First-principles data

We ran r2SCAN on rhombohedral Y4N3 in R-3m, no. 166 (spin-orbit: if heavy) and found that its resistivity at 300 K of a square wire 8 nm wide in r2SCAN, with any correction for spin-orbit coupling is 42.5 μΩ cm.

When cubic MgNi2Ge in Fm-3m, no. 225 (spin-orbit: if heavy) is calculated with r2SCAN, the resistivity at 300 K of a square wire 8 nm wide in r2SCAN, with any correction for spin-orbit coupling is 27.9 μΩ cm.

We ran r2SCAN on cubic Sc3MgO in Pm-3m, no. 221 (spin-orbit: if heavy) and found that its resistivity at 300 K of a square wire 8 nm wide in r2SCAN, with any correction for spin-orbit coupling is 57.1 μΩ cm.

We ran r2SCAN on tetragonal LiMg2In3 in P4/mmm, no. 123 (spin-orbit: if heavy) and found that its resistivity at 300 K of a square wire 8 nm wide in r2SCAN, with any correction for spin-orbit coupling is 11.9 μΩ cm.

We ran r2SCAN on tetragonal Zr4CN in I4_1md, no. 109 and found that its resistivity at 300 K of a square wire 8 nm wide in r2SCAN, with any correction for spin-orbit coupling is 51.7 μΩ cm, its Drude lifetime of the electrons at 300 K in r2SCAN, with any correction for spin-orbit coupling is 10.5 fs, its phonon-limited resistivity at 77 K by Ziman's formula in r2SCAN, with any correction for spin-orbit coupling is 4.56 μΩ cm, its plasma energy in r2SCAN, with any correction for spin-orbit coupling is 3.31 eV, its rise of the phonon-limited resistivity with temperature at 300 K in r2SCAN, with any correction for spin-orbit coupling is 0.411 % per K and its ratio of the highest to the lowest resistivity by direction in r2SCAN, with any correction for spin-orbit coupling is 1.22.

When cubic Sc2NiCu in Fm-3m, no. 225 (spin-orbit: if heavy) is calculated with r2SCAN, the resistivity at 300 K of a square wire 8 nm wide in r2SCAN, with any correction for spin-orbit coupling is 23.7 μΩ cm.

When cubic BaCuZn12 in Fm-3c, no. 226 (spin-orbit: if heavy) is calculated with r2SCAN, the resistivity at 300 K of a square wire 8 nm wide in r2SCAN, with any correction for spin-orbit coupling is 58.8 μΩ cm.

When orthorhombic Pd6Zn7 in Immm, no. 71 (spin-orbit: if heavy) is calculated with r2SCAN, the resistivity at 300 K of a square wire 8 nm wide in r2SCAN, with any correction for spin-orbit coupling is 13.5 μΩ cm.

We ran r2SCAN on rhombohedral Mg2BC in R3m, no. 160 (spin-orbit: if heavy) and found that its resistivity at 300 K of a square wire 8 nm wide in r2SCAN, with any correction for spin-orbit coupling is 16.9 μΩ cm.

When tetragonal Ba5Nb2O9 in I4/mmm, no. 139 (spin-orbit: if heavy) is calculated with r2SCAN, the resistivity at 300 K of a square wire 8 nm wide in r2SCAN, with any correction for spin-orbit coupling is 30.9 μΩ cm.

When δ′-NbN (spin-orbit: if heavy) is calculated with r2SCAN, the resistivity at 300 K of a square wire 8 nm wide in r2SCAN, with any correction for spin-orbit coupling is 31.4 μΩ cm.

When tetragonal NiRuAl2 in P4/mmm, no. 123 (spin-orbit: if heavy) is calculated with r2SCAN, the resistivity at 300 K of a square wire 8 nm wide in r2SCAN, with any correction for spin-orbit coupling is 22.2 μΩ cm.

When tetragonal Pd3BeZn2 in P4/mmm, no. 123 (spin-orbit: if heavy) is calculated with r2SCAN, the resistivity at 300 K of a square wire 8 nm wide in r2SCAN, with any correction for spin-orbit coupling is 15.2 μΩ cm.

We ran r2SCAN on Sc2SiBSe in R3m (spin-orbit: if heavy) and found that its resistivity at 300 K of a square wire 8 nm wide in r2SCAN, with any correction for spin-orbit coupling is 24.4 μΩ cm.

When cubic Y4As3Se in Pm-3m, no. 221 (spin-orbit: if heavy) is calculated with r2SCAN, the resistivity at 300 K of a square wire 8 nm wide in r2SCAN, with any correction for spin-orbit coupling is 40.1 μΩ cm.

When Sc4GaGe3O4 in P3m1 is calculated with r2SCAN, the resistivity at 300 K of a square wire 8 nm wide in r2SCAN, with any correction for spin-orbit coupling is 53.2 μΩ cm, the Drude lifetime of the electrons at 300 K in r2SCAN, with any correction for spin-orbit coupling is 10.7 fs, the phonon-limited resistivity at 77 K by Ziman's formula in r2SCAN, with any correction for spin-orbit coupling is 8.66 μΩ cm, the plasma energy in r2SCAN, with any correction for spin-orbit coupling is 3.00 eV, the rise of the phonon-limited resistivity with temperature at 300 K in r2SCAN, with any correction for spin-orbit coupling is 0.366 % per K and the ratio of the highest to the lowest resistivity by direction is 1114.41.